Computed values

Compound; Case; Theory; Remark; Thermodynamic energy threshold E_thr at 0 K [eV]
gas-phase dissociative ionization e⁻ + LaH(NHMe)2 → LaH(NHMe) + NHMe⁺ (rearranged) + 2 e⁻; -; r²SCAN-D4//ωB97X-D3(BJ); not checked against measurements; 9.74
the gas-phase ion-pair formation e⁻ + MgMe2 → MgMe⁺ + CH3⁻ + e⁻; -; PBE0-D3(BJ)//ωB97X-D3(BJ); not checked against measurements; 9.33
gas-phase dissociative electron attachment e⁻ + SnMe(OH)3 → SnMe(OH)2 + OH⁻; -; r²SCAN-D4//ωB97X-D3(BJ); not checked against measurements; 2.12
ionizing collision of an electron with a free LaFCl2 molecule producing LaCl2 + F⁺ + 2e; -; r²SCAN-D4//ωB97X-D3(BJ); not checked against measurements; 24.26
gas-phase electron-impact dissociative ionization e + IrH2Cl2 → IrHCl2⁺ + H + 2e; -; r²SCAN-D4//ωB97X-D3(BJ); not checked against measurements; 12.19
the gas-phase ion-pair formation e⁻ + GaH2Br → GaHBr⁺ + H⁻ + e⁻; -; B2GP-PLYP-D3(BJ)//ωB97X-D3(BJ); not checked against measurements; 10.05
ionizing collision of an electron with a free TiCl4(CO) molecule producing TiCl3(CO) + Cl⁺ + 2e; -; ωB97M-V//ωB97X-D3(BJ); not checked against measurements; 16.11
neutral Br loss channel in DEA to gaseous AlBr3(CO) leaving AlBr2(CO)⁻ as a loosely bound complex; -; r²SCAN-D4//ωB97X-D3(BJ); not checked against measurements; 2.35
gas-phase dissociative ionization e⁻ + RhCp(SMe2) → Rh(SMe2) + Cp⁺ + 2 e⁻; -; ωB97M-V//ωB97X-D3(BJ); "not checked against measurements; a ground state's spin is unsure"; 11.39
ionizing collision of an electron with a free CHF2CN molecule producing CF2CN + H⁺ + 2e; parent molecule: difluoroacetonitrile; CCSD(T)//ωB97X-D3(BJ); -; 17.76
gas-phase dissociative ionization e⁻ + InEt → In⁺ + C2H5 + 2 e⁻; -; PBE0-D3(BJ)//ωB97X-D3(BJ); not checked against measurements; 7.67
gas-phase dissociative ionization e⁻ + YH(NHMe)2 → YH(NHMe) + NHMe⁺ (rearranged) + 2 e⁻; -; PBE0-D3(BJ)//ωB97X-D3(BJ); not checked against measurements; 9.86